Relaxed structures from a DFT study of SiH3OC(CH3)(CHC(CH3)(O)) adsorbed on Ni/Si-terminated NiSi(010) (axes b < a < c)

They can include metastable forms and reference structures, such as a clean host or a free molecule. Learned potentials proposed many of the starting structures, and made any amorphous part.

A slab (C5H10Ni40O2Si41), relaxed in rev-vdW-DF2 with the first 32 atoms held:
98
Lattice="11.2008 0 0 -5.6004 10.3126 0 0 0 22.5" pbc="T T F"
Ni 1.742 0.04 6
Ni 7.342 0.04 6
Si -0.473 0.931 6
Si 5.128 0.931 6
Ni 1.058 2.618 6
Ni 6.659 2.618 6
Si 3.273 3.509 6
Si 8.873 3.509 6
Ni 1.742 5.196 6
Ni 7.343 5.196 6
Si -0.473 6.087 6
Si 5.128 6.087 6
Ni 1.058 7.774 6
Ni 6.659 7.774 6
Si -2.328 8.666 6
Si 3.273 8.666 6
Si 2.328 1.647 7.682
Si 7.928 1.647 7.682
Ni -1.058 2.538 7.682
Ni 4.542 2.538 7.682
Si 0.473 4.225 7.682
Si 6.073 4.225 7.682
Ni -1.742 5.117 7.682
Ni 3.858 5.117 7.682
Si -3.273 6.803 7.682
Si 2.328 6.803 7.682
Ni -1.058 7.695 7.682
Ni 4.542 7.695 7.682
Si 0.473 9.382 7.682
Si 6.073 9.382 7.682
Ni -1.742 10.273 7.682
Ni 3.858 10.273 7.682
Ni 1.754 0.042 9.34
Si -0.452 0.93 9.321
Ni 1.069 2.629 9.336
Ni 6.629 2.626 9.338
Si 8.827 3.528 9.324
Si -0.461 6.089 9.346
Si 5.158 6.067 9.34
Si -2.338 8.664 9.331
Si 3.238 8.688 9.31
Ni 7.323 0.065 9.357
Si 5.12 0.934 9.356
Si 3.292 3.5 9.379
Ni 1.753 5.209 9.383
Ni 7.34 5.207 9.401
Ni 1.047 7.802 9.362
Ni 6.687 7.777 9.405
Ni -1.087 2.545 10.907
Ni 4.554 7.695 10.92
Si 2.32 1.617 11.032
Si 7.904 1.652 11.043
Si 0.434 4.212 10.991
Ni 3.886 5.122 11.029
Si 2.356 6.841 11.025
Ni -1.061 7.702 10.995
Si 6.023 9.429 10.999
Ni -1.744 10.245 11.015
Ni 3.849 10.284 10.984
Ni 4.524 2.489 11.13
Si 6.078 4.116 11.1
Ni -1.706 5.132 11.062
Si -3.212 6.808 11.111
Si 0.492 9.389 11.092
Ni 1.003 2.665 12.526
Ni 1.712 5.245 12.469
Ni 6.639 7.87 12.511
Ni 1.636 0.11 12.565
Si -0.496 0.967 12.646
Si 3.127 3.53 12.619
Si 8.864 3.46 12.616
Ni 7.356 5.17 12.558
Si 5.259 6.098 12.574
Si 3.248 8.592 12.595
Ni 7.438 0.072 12.7
Si 5.155 0.805 12.674
Si -0.392 6.133 12.7
Ni 1.075 7.84 12.661
Si -2.411 8.732 12.707
Ni 6.724 2.533 12.83
H 8.081 0.063 14.172
O -1.015 6.533 14.194
H 6.32 2.782 14.348
C -0.228 7.806 14.273
C -1.305 8.89 14.308
C 4.63 0.096 14.441
H 2.49 0.63 14.44
Si 7.022 1.242 14.716
C 3.417 0.808 15.033
H 3.57 1.896 15.085
H -1.962 8.619 15.164
O 5.729 0.387 15.343
H 1.3 6.806 15.428
C 0.651 7.69 15.503
H 1.269 8.583 15.65
H 7.844 1.66 15.883
H 3.229 0.423 16.049
H 0.004 7.566 16.393

A slab (C5H10Ni40O2Si41), relaxed in rev-vdW-DF2 with the first 32 atoms held:
98
Lattice="11.2008 0 0 -5.6004 10.3126 0 0 0 22.5" pbc="T T F"
Ni 1.742 0.04 6
Ni 7.342 0.04 6
Si -0.473 0.931 6
Si 5.128 0.931 6
Ni 1.058 2.618 6
Ni 6.659 2.618 6
Si 3.273 3.509 6
Si 8.873 3.509 6
Ni 1.742 5.196 6
Ni 7.343 5.196 6
Si -0.473 6.087 6
Si 5.128 6.087 6
Ni 1.058 7.774 6
Ni 6.659 7.774 6
Si -2.328 8.666 6
Si 3.273 8.666 6
Si 2.328 1.647 7.682
Si 7.928 1.647 7.682
Ni -1.058 2.538 7.682
Ni 4.542 2.538 7.682
Si 0.473 4.225 7.682
Si 6.073 4.225 7.682
Ni -1.742 5.117 7.682
Ni 3.858 5.117 7.682
Si -3.273 6.803 7.682
Si 2.328 6.803 7.682
Ni -1.058 7.695 7.682
Ni 4.542 7.695 7.682
Si 0.473 9.382 7.682
Si 6.073 9.382 7.682
Ni -1.742 10.273 7.682
Ni 3.858 10.273 7.682
Ni 7.361 0.058 9.335
Si 5.135 0.961 9.348
Si 3.243 3.497 9.342
Si -0.448 6.024 9.336
Si 5.145 6.117 9.328
Ni 1.061 7.775 9.311
Ni 6.651 7.804 9.336
Si -2.386 8.707 9.297
Si 3.275 8.675 9.345
Ni 1.723 0.077 9.377
Si -0.478 0.937 9.365
Ni 1.043 2.62 9.366
Ni 6.676 2.635 9.405
Si 8.899 3.501 9.384
Ni 1.729 5.186 9.38
Ni 7.358 5.203 9.381
Ni -1.039 7.699 10.803
Ni 4.491 2.564 11.039
Si 6.007 4.252 10.998
Ni 3.841 5.15 10.958
Si -3.254 6.844 11.04
Si 2.307 6.832 11.009
Ni 4.533 7.69 11.046
Si 0.45 9.404 10.962
Ni 3.895 10.241 11.047
Ni -1.74 10.298 11.005
Si 7.976 1.61 11.054
Si 2.291 1.671 11.118
Ni -1.069 2.491 11.14
Si 0.478 4.134 11.116
Ni -1.723 5.099 11.082
Si 6.107 9.323 11.085
Ni 7.306 0.053 12.545
Ni 6.671 2.69 12.487
Ni 7.296 5.248 12.501
Ni 0.996 7.867 12.544
Si 5.226 0.938 12.61
Ni 1.718 5.293 12.552
Si -0.441 6.184 12.572
Si -2.16 8.548 12.609
Si 3.144 8.617 12.639
Si -0.355 0.847 12.683
Si 3.206 3.59 12.66
Si 8.806 3.552 12.737
Si 5.18 6.072 12.654
Ni -3.762 10.283 12.662
Ni 1.096 2.649 12.812
Ni 6.776 7.792 12.796
H 2.312 0.358 14.121
O -1.714 3.62 14.302
H 6.286 7.784 14.328
C 10.534 0.845 14.617
H 8.412 1.432 14.614
Si -4.263 9.306 14.63
C 0.09 2.158 14.841
C -0.491 3.408 14.826
H -0.109 5.515 15.144
C 9.123 0.818 15.184
H 3.162 10.093 15.184
O 5.65 10.118 15.304
H 1.009 2.061 15.425
C 0.04 4.546 15.641
H -3.385 8.923 15.767
H 1.106 4.416 15.866
H 9.132 1.179 16.227
H -0.522 4.574 16.591

A slab (C5H10Ni40O2Si41), relaxed in rev-vdW-DF2 with the first 32 atoms held:
98
Lattice="11.2008 0 0 -5.6004 10.3126 0 0 0 22.5" pbc="T T F"
Ni 1.742 0.04 6
Ni 7.342 0.04 6
Si -0.473 0.931 6
Si 5.128 0.931 6
Ni 1.058 2.618 6
Ni 6.659 2.618 6
Si 3.273 3.509 6
Si 8.873 3.509 6
Ni 1.742 5.196 6
Ni 7.343 5.196 6
Si -0.473 6.087 6
Si 5.128 6.087 6
Ni 1.058 7.774 6
Ni 6.659 7.774 6
Si -2.328 8.666 6
Si 3.273 8.666 6
Si 2.328 1.647 7.682
Si 7.928 1.647 7.682
Ni -1.058 2.538 7.682
Ni 4.542 2.538 7.682
Si 0.473 4.225 7.682
Si 6.073 4.225 7.682
Ni -1.742 5.117 7.682
Ni 3.858 5.117 7.682
Si -3.273 6.803 7.682
Si 2.328 6.803 7.682
Ni -1.058 7.695 7.682
Ni 4.542 7.695 7.682
Si 0.473 9.382 7.682
Si 6.073 9.382 7.682
Ni -1.742 10.273 7.682
Ni 3.858 10.273 7.682
Ni 1.757 0.049 9.342
Si -0.465 0.94 9.347
Si 8.868 3.5 9.348
Ni 7.357 5.193 9.341
Si -0.452 6.105 9.334
Si 5.174 6.091 9.311
Ni 1.046 7.806 9.344
Si -2.316 8.674 9.347
Si 3.23 8.703 9.314
Ni 7.329 0.06 9.359
Si 5.12 0.917 9.366
Ni 1.063 2.619 9.368
Ni 6.647 2.612 9.377
Si 3.259 3.484 9.359
Ni 1.746 5.211 9.367
Ni 6.687 7.805 9.388
Ni 3.854 5.155 10.947
Ni 4.531 7.726 10.876
Si 7.939 1.615 11.05
Ni -1.072 2.543 11.034
Si 0.474 4.203 11.02
Si 6.016 4.221 11.005
Ni -1.712 5.112 11
Si -3.254 6.755 11.026
Si 2.327 6.883 11.045
Ni -1.049 7.684 11.044
Ni 3.875 10.291 11.044
Si 2.313 1.548 11.088
Ni 4.51 2.502 11.071
Si 0.497 9.361 11.105
Si -5.109 9.468 11.061
Ni -1.714 10.225 11.078
Ni 6.557 7.779 12.417
Ni 6.674 2.668 12.515
Ni 7.282 5.215 12.547
Ni 1.774 5.26 12.52
Ni 1.072 2.668 12.573
Si 3.184 3.54 12.57
Si -0.321 6.072 12.583
Si 5.115 6.063 12.646
Si -2.482 8.57 12.593
Si 3.361 8.603 12.644
Ni 7.353 0.04 12.736
Si -0.391 0.946 12.687
Si 5.16 0.959 12.703
Si 8.795 3.525 12.656
Ni 1.747 0.075 12.824
Ni 1.149 7.839 12.814
H 7.74 0.387 14.235
H 0.513 7.857 14.284
O -2.105 8.478 14.25
C 4.523 0.824 14.579
C 3.06 0.459 14.726
Si 1.076 9.392 14.672
C -2.981 9.459 14.729
H 4.113 2.95 14.948
H 6.542 8.135 15.033
H 5.827 2.489 15.133
H 2.423 1.197 15.222
C 4.789 2.154 15.296
O -0.265 10.162 15.278
C -4.12 8.942 15.554
H -4.823 9.742 15.817
H 1.857 9.004 15.876
H 4.634 2.008 16.378
H -3.699 8.516 16.482
